* the gas-phase dissociative ionization e⁻ + Ir(OMe)2 → Ir(OMe) + OCH3⁺ (rearranged) + 2 e⁻: PBE0-D3(BJ)//ωB97X-D3(BJ) (remark: not checked against measurements; a ground state's spin is unsure) thermodynamic threshold (T = 0 K) 10.85 eV